{"compound": "AlVN2H", "space_group": "P-6m2", "system": "neutral vanadium-site vacancy (v(V)), biaxially strained by +2% in the (0001) plane (ordered-cell indices), supercell of 35 atoms", "method": "GGA-PBEsol", "density of states within about 0.4 eV of the Fermi level [states/eV per atom]": 0.224, "net spin moment of the cell [μB]": 0.000, "largest spin moment on one atom [μB]": 0.000}
{"compound": "CaBe2As2(11-20) surface", "space_group": "P-3m1", "system": "11.4 Å slab", "method": "SCAN", "ionization potential [eV]": 4.07}
{"compound": "ordered In0.5GaAl0.5O3", "space_group": "R3", "system": "Pb dopant on an In site (PbIn), 1 out of 4", "method": "GGA-PBE", "theoretical widest gap near the Fermi level [eV]": 1.192, "theoretical gap between filled and empty levels [eV]": 0.000}
{"compound": "Mo2Se3S", "system": "sheet", "method": "GFN1-xTB (tight binding)", "theoretical band gap [eV]": 1.28}
{"compound": "Nb4CN3", "space_group": "Cm", "system": "neutral Nb-site vacancy (VNb) (next to 1 C and 5 N), 24-atom supercell", "method": "DFT-LDA", "density of states within about 0.4 eV of the Fermi level [states/eV per atom]": 0.370}
{"compound": "MoGeSi(010) surface", "space_group": "P21/m", "system": "6.8 Å slab", "method": "GGA-PBEsol", "work function [eV]": 4.64}
{"compound": "HfHgO3", "space_group": "R32", "method": "GGA-PBEsol", "remark": "doubtful: the gap is so narrow that the bands may be inverted", "hole mass (harmonic mean over directions) [m_e]": 0.381}
{"compound": "wurtzite InSb", "space_group": "P63mc", "system": "(11-20) surface, 7.0 Å film", "method": "GGA-PBE", "mean distance to the nearest neighbour [Å]": 2.848, "distance between the film's outermost nuclei [Å]": 5.183, "shortest distance between two atoms [Å]": 2.829}
{"compound": "ordered In0.5Al0.5Bi(11-20) surface", "space_group": "R-3m", "system": "4.3 Å slab", "method": "GGA-PBE", "surface energy [J/m²]": 0.29}
{"compound": "ordered In0.5Ga0.5BN2", "space_group": "I-4", "method": "GGA-PBEsol", "theoretical band gap [eV]": 2.73}
{"compound": "ordered In0.5Ga0.5P(100) surface", "space_group": "Pmn21", "system": "4.0 Å slab", "method": "PET-OMAD-S+D3(BJ) (machine-learned potential)", "surface energy [J/m²]": 0.85}
{"compound": "alpha-thorium disilicide(110) surface", "system": "5.8 Å slab", "method": "r2SCAN+SOC", "remark": "doubtful: it includes the strain energy of another functional's geometry", "surface energy [J/m²]": 0.99}
{"compound": "Ti2NbN3", "space_group": "I4/mmm", "method": "GGA-PBEsol", "density of states within about 0.4 eV of the Fermi level [states/eV per atom]": 0.425}
{"compound": "HfZrTiN3", "space_group": "Imm2", "system": "neutral N-site vacancy (VN) (site 1 of 3), 30-site supercell, all Δμ = 0 relative to the elemental phases", "method": "r2SCAN meta-GGA", "remark": "doubtful: it includes the strain energy of another functional's geometry", "defect formation energy [eV]": 3.58}
{"compound": "Lu2PtNiSb2", "space_group": "R3m", "method": "GGA-PBEsol", "volume [Å³ per atom]": 21.0}
{"compound": "CoFe", "space_group": "P-3m1", "system": "under +1.5% of biaxial strain in the (0001) plane", "method": "DFT-LDA", "remark": "not the ground state; doubtful: the run may have ended in a false, metastable or unconverged electronic or spin state", "density of states within about 0.4 eV of the Fermi level [states/eV per atom]": 1.767, "largest spin moment on one atom [μB]": 0.000, "measured": "unstrained CoFe (Pm-3m): ordered moment = 2.9 μB (for Fe, ordered alloy, neutron diffraction and magnetometer)"}
{"compound": "ordered Al0.75Ga0.25Te0.25Se0.75", "space_group": "Cm", "method": "PBE+D3(BJ)", "remark": "doubtful", "mean electron mass [electron masses]": 0.36}
{"compound": "cubic sodium bismuthide(110) surface", "system": "13.4 Å slab", "method": "GGA-PBE", "remark": "doubtful: it includes the strain energy of another functional's geometry", "surface energy [J/m²]": 0.39}
{"compound": "ordered ZnSe0.5Te0.5(100) surface", "space_group": "Pmn21", "system": "8.3 Å slab", "method": "GGA-PBEsol", "ionization potential [eV]": 5.57}
{"compound": "In7PAs6", "space_group": "R3", "system": "Pb dopant on an In site (PbIn) (site 1 of 3), 1 out of 14", "method": "r2SCAN+rVV10", "theoretical gap between filled and empty levels [eV]": 0.000}
{"compound": "ZrTi2", "space_group": "P6/mmm", "system": "(10-10) surface, 16.1 Å film", "method": "GGA-PBEsol", "work function [eV]": 3.60}
{"compound": "ordered Na2Zn0.5Cd0.5S2(001) surface", "space_group": "I222", "system": "21.8 Å slab", "method": "DFT-LDA", "theoretical smallest direct gap [eV]": 1.938}
{"compound": "Cd4ZnHgSSe5", "space_group": "P1", "method": "PET-OMat-S+D3(BJ) (machine-learned potential)", "energy of formation [eV per atom]": -0.52}
{"compound": "hcp La", "space_group": "P63/mmc", "system": "(0001) surface, 18.2 Å film", "method": "PBE+D3(BJ)", "remark": "doubtful: it includes the strain energy of another functional's geometry", "surface energy [J/m²]": 0.94}
{"compound": "TiCoNiSi6(100) surface", "space_group": "I4mm", "system": "7.2 Å slab", "method": "r2SCAN meta-GGA", "density of states within about 0.2 eV of the Fermi level [states/eV per atom]": 0.348}
{"compound": "silicon-I(001) surface", "system": "9.5 Å thick hydrogen-passivated film", "method": "r2SCAN meta-GGA", "electron affinity [eV]": 3.73}
{"compound": "HfTiNbN3", "space_group": "I4mm", "method": "PET-OMat-S (machine-learned potential)", "shear modulus (Hill average) [GPa]": 119.0, "Young's modulus (Hill average) [GPa]": 309.8, "elastic constant C11 [GPa]": 460.3, "elastic constant C12 [GPa]": 230.4, "elastic constant C13 [GPa]": 127.2, "elastic constant C33 [GPa]": 456.1}
{"compound": "ordered Hf0.5Zr0.5SeTe", "space_group": "C2/m", "method": "DFT-LDA", "remark": "doubtful: it includes the strain energy of another functional's geometry", "energy of formation [eV per atom]": -1.08}
{"compound": "TiPdSi2", "space_group": "P21/m", "system": "(010) surface, 3.5 Å film", "method": "GGA-PBE", "work function [eV]": 4.55}
{"compound": "ordered Zr1.5Ti0.5N", "space_group": "Amm2", "system": "Sc dopant on a Zr site (ScZr) (site 2 of 2), 1 out of 12", "method": "GGA-PBE", "lattice constant a [Å]": 3.240, "lattice constant b [Å]": 7.676, "lattice constant c [Å]": 7.335, "mean distance from the doped site to its 3 nearest neighbours [Å]": 2.249, "change in volume per atom [%]": -0.260}
{"compound": "K2Bi3Pb", "space_group": "R-3m", "method": "GGA-PBEsol", "remark": "doubtful: the k-mesh, or the interpolation on it, may be too coarse", "density of states within about 0.4 eV of the Fermi level [states/eV per atom]": 0.378}
{"compound": "Ni2SbPS6", "space_group": "P31m", "method": "r2SCAN meta-GGA", "remark": "doubtful: it includes the strain energy of another functional's geometry", "energy of formation [eV per atom]": -0.28}